First-principles data

tetragonal Mo₂Pt (I4₁/amd, no. 141)
functional: r²SCAN
Mo 4d orbital occupancy per atom: 5.2
occupied Mo 4d band center relative to the Fermi level: -2.56 eV
Pt 5d orbital occupancy per atom: 8.7
occupied Pt 5d band center relative to the Fermi level: -4.23 eV

monoclinic AsNiO₆Zn₂ (C2/c, no. 15)
functional: r2SCAN+U
As 4p orbital occupancy per atom: 1.1
mean energy of the filled arsenic 4p states measured from the valence band edge: -5.91 eV
O 2p orbital occupancy per atom: 5.1
mean energy of the filled oxygen 2p states measured from the valence band edge: -3.24 eV

orthorhombic In₄La₃Zn₄ (Immm, no. 71)
functional: r²SCAN
saturation magnetization: 0.026 T
spin polarisation P(E_F): -17 %

monoclinic LaPSb₂ (Pm, no. 6)
functional: r2SCAN+rVV10
Fermi-level density of states: 0.012 per eV per atom

monoclinic O₆SnSr₂Ti (C2/m, no. 12)
functional: r²SCAN
first-order pressure coefficient of the electronic gap: 38.4 meV/GPa
computed bandgap volume deformation potential α_V: -6.69 eV
computed logarithmic volume derivative of the minimum direct bandgap: -6.62 eV
incompressibility K: 174 GPa

C18H14Cl2N2Zn (P-1)
functional: r2SCAN+rVV10
effective hole mass along a direction 13° from the a axis: 4.4 m_0
hole mass 10° off [011̄]: 17 m_0

tetragonal CuGeTa₄ (I422, no. 97)
functional: r²SCAN
ρλ product along the least favorable axis: 26.3 ×10⁻¹⁶ Ω m²

monoclinic Nb₂O₁₅P₄ (P2₁, no. 4)
functional: r²SCAN
Nb 4d orbital occupancy per atom: 2.6
mean energy of the filled niobium 4d states measured from the valence band edge: -3.06 eV
P 3p orbital occupancy per atom: 1.1
mean energy of the filled phosphorus 3p states measured from the valence band edge: -5.59 eV
O 2p orbital occupancy per atom: 4.9
mean energy of the filled oxygen 2p states measured from the valence band edge: -2.63 eV

tetragonal Ga₄RhZn (I4/mcm, no. 140)
functional: r²SCAN
real relative permittivity (n² − k²) at 633 nm: -4.4
imaginary part of the relative permittivity at 633 nm: 16

orthorhombic Cr₂Mo (Cmcm, no. 63)
functional: r²SCAN
Fermi-level density of states: 0.28 per eV per atom

Y3Ge5 (P-62c)
functional: r²SCAN
smallest germanium–germanium separation d_min: 2.55 Å
shortest Y–Ge bond length: 2.95 Å

rhombohedral MgZn₃ (R3̄m, no. 166)
functional: r²SCAN
ρλ product along the least favorable axis: 14.4 ×10⁻¹⁶ Ω m²

tetragonal Al₂Au₂Ca (I4/mmm, no. 139)
functional: r²SCAN
DOS at the Fermi level (SOC included): 0.43 per eV per atom

monoclinic Au₅Ge₂In₂ (C2/m, no. 12)
functional: r²SCAN
real relative permittivity (n² − k²) at 633 nm: -16
imaginary part of the relative permittivity at 633 nm: 21

hexagonal Bi₂In₆Pt (P6̄2m, no. 189)
functional: r2SCAN+rVV10
remark: elastically unstable
elastic constant C11: 60.5 GPa
elastic constant C12: 71.7 GPa
elastic constant C13: 43.6 GPa
elastic constant C33: 72.8 GPa
elastic constant C44: 14.3 GPa

RbCu2HfCl8 (P-1)
functional: r2SCAN+U+rVV10
Rb 4p orbital occupancy per atom: 6.0
mean energy of the filled rubidium 4p states measured from the valence band edge: -9.62 eV
Cu 3d orbital occupancy per atom: 9.6
mean energy of the filled copper 3d states measured from the valence band edge: -2.57 eV
Hf 5d orbital occupancy per atom: 2.4
Cl 3p orbital occupancy per atom: 5.5